Calculated properties

Au2GaAsSe4 [#82] was studied in PBE0-1/3, where its strong-absorption onset (α = 10 μm⁻¹) equals 2.477 eV, its reflectivity at 589 nm equals 34.29 %, its n(589 nm) equals 3.826, its imaginary refractive index (589 nm) equals 0.000, its n(193 nm) equals 2.199 and its imaginary refractive index (193 nm) equals 1.274.
Within mBJ, NaBaZnSb [#216] (remark: doubtful) is found to have a directional harmonic mean hole mass ⟨1/mh*⟩⁻¹ of 0.531 m_0.
InGa2Te3 [#12] was studied in PBEsol+D3, where its calculated Eg equals 0.91 eV.
Within rVV10, C8H18N2Te4 [#12] (at p = 0.5 GPa) is found to have a cell volume per atom of 12.4 Å³/atom.